First-principles data

Compound & Space group & Case & Functional & Result \\
\hline
HgCd3S2Se2 & R3m & - & PBEsol & softest optical mode frequency at q = 0 (negative if unstable) 21.69 1/cm \\
H4SnP2F2 & C2/m & -1% biaxial strain in the (001) plane & r2SCAN+D3(BJ) & softest optical mode frequency at q = 0 (negative if unstable) 63.66 1/cm \\
Zn3PCl3 & Pm & - & PBEsol & softest optical mode frequency at q = 0 (negative if unstable) 53.58 1/cm; relative permittivity εr (electronic contribution, averaged over directions) 4.422; long-wavelength refractive index n∞ averaged over polarisation directions 2.103 \\
IrBa2O4 & I4/mmm & +1.2% shear strain between [100] and [001] & PET-OMat-S (machine-learned potential) & softest optical mode frequency at q = 0 (negative if unstable) 94.01 1/cm \\